Computed values

Task: estimate the r2SCAN+rVV10 result for the reaction Si-C + HBr → Si-Br + H-C of one molecule with one Si-C bond in amorphous SiCN:H dielectric whose H atomic fraction is 39% (represented by Si36N22C28H54) (at one 1.87 Å bond picked for a low product, with the attacked Si bonded to 1 H, 1 N and 2 C, and the leaving C to 4 Si at angles of 104°, 108° and 129° to the bond, in the product) (remark: the glass is a bond-switching model).
Answer: distance from the attacked Si to the leaving C 3.53 Å, distance from the attacked Si to the molecule's Br 2.28 Å, distance from the molecule's Br to the transferred H 2.71 Å and distance from the leaving C to the transferred H 1.09 Å

Task: estimate the r2SCAN meta-GGA result for rock-salt niobium monocarbide (Fm-3m) (remark: not checked against measurements).
Answer: product ρλ of resistivity and mean free path (constant mean free path) 7.17 ×10⁻¹⁶ Ω m²

Task: estimate the PW6B95-D3(BJ)//ωB97X-D3(BJ) result for the metathesis reaction AlF3 + AlH(CH3)2 → AlHF2 + Al(CH3)2F in the gas phase (remark: not checked against measurements).
Answer: reaction enthalpy at 298 K -32.8 kJ/mol

Q: What does HSE06 hybrid DFT give for near-interface oxygen vacancy in a-ZrO2/a-Al2O3 (d = 0.6 Å from interface 2 into a-ZrO2, first shell 1 Al / 3 Zr) (remark: one site in one model; shallow levels aren't counted; a nearby site is lower; a lower state of another sort isn't counted; a lower structure may be missing)?
A: The stable charge with the Fermi level at the VBM of amorphous ZrO2 is 2 e and the stable charge with the Fermi level at the CBM of amorphous ZrO2 is 0.00 e.

Q: What does HSE06 on r2SCAN geometries give for an In atom (bonded to 5 O; 3.82 Å from the defect) at interstitial H (charge +1; as a hydroxyl; nearest metals Zn at 2.3 Å, Zn at 2.3 Å, Zn at 2.5 Å, In at 2.6 Å and Ga at 2.9 Å) in amorphous form of InGaZnO4 (remark: such values missed their lab check, which had only other elements; a learned potential made the glass)?
A: The quadrupole coupling C_Q of ¹¹⁵In is -198 MHz.

Q: What does r2SCAN meta-GGA give for an O atom (bonded to 1 Ga and 2 Zn; 3.66 Å from the defect) at an O vacancy (charge +2; the missing O was bonded to 1 In and 3 Zn; nearest metals Zn at 1.9 Å, Zn at 2.1 Å, In at 2.2 Å, Zn at 2.5 Å and Zn at 3.6 Å) in amorphous InGaZnO_x (In/Ga/Zn molar ratio 1/1/4) (remark: such values missed their lab check; a learned potential made the glass; the sign means little, as η is near 1)?
A: The quadrupole coupling C_Q of ¹⁷O is 4.83 MHz and the field-gradient asymmetry η is 0.93.

Q: What does rev-vdW-DF2//r2SCAN+rVV10 give for the reaction Ru(EtCp)2 → Ru(EtCp)* + EtCp* (Ru(EtCp)2 = bis(ethylcyclopentadienyl)ruthenium) at a full inhibitor layer of ethanol (bound by EtOH → C2H5O* + ½ H2; 5.9 per nm²), less one molecule per cell, on bare Mo(110) (1.54 nm² cell) (remark: not checked against measurements; a spectator ligand has slipped on or left its metal; from a constrained structure, not a true saddle; the reference layer relaxed to a lower form; the top may be a constrained point on the way into the layer)?
A: The transition-state energy (relative to the separated reactants) is 1.89 eV, the activation barrier (from the adsorbed state) is 2.48 eV and the shift of the transition-state energy by the inhibitor (inhibited less uninhibited surface, each at its best site) is 4.06 eV.

Task: estimate the r2SCAN+rVV10 result for the reaction CF3COOH → O2CCF3* + H* on bare Ru(0001) (1.01 nm² cell).
Answer: O-H distance at the transition state (a bond that the reaction breaks) 1.38 Å, lower bound on the transition state's imaginary frequency 997 cm-1 and zero-point correction to the transition-state energy (relative to the separated reactants) -0.22 eV

Task: estimate the optB88-vdW//rev-vdW-DF2 result for SiH2F2 adsorbed on Si-terminated tetragonal WSi2(112) (remark: the same calculation in rev-vdW-DF2 missed its lab check on binding energies).
Answer: harmonic free energy of adsorption at 10 Pa (200 °C) 0.78 eV, harmonic free energy of adsorption at 10 Pa (300 °C) 0.99 eV and harmonic free energy of adsorption at 10 Pa (400 °C) 1.20 eV

Q: What does r2SCAN meta-GGA give for C on O's site in beta-Ga2O3 (C2/m) (on the O site with 3 Ga neighbours at a mean 1.87 Å, net spin 0 μB at charge 0 and 1 μB at charge -1) (remark: the host also self-traps holes; such energies were too low in their lab check)?
A: The vertical emission energy if radiative (hole capture at charge -1) is 1.18 eV.

Task: estimate the HSE06 hybrid DFT result for a substitutional Ni impurity at the Si site (NiSi) in zinc-blende silicon carbide (spin-polarized, total moment 2 μB at charge state 0 and 3 μB at charge state -1) (remark: such barriers missed their lab check, and real ones can be far lower).
Answer: classical capture barrier from the configuration-coordinate curves (electron capture at charge 0) 0.86 eV, Marcus capture barrier (electron capture at charge 0) 0.99 eV and Marcus capture barrier (hole capture at charge -1) 0.41 eV

Q: What does PBEsol on rescaled r2SCAN geometries give for a free-standing 0.7 nm thick (110) film of TiAl (P4/mmm) (indices of the four-atom cell, 5 atomic layers, both faces Al-terminated) (remark: functionals differ widely on its moments)?
A: The largest atomic magnetic moment is 0.00 μB.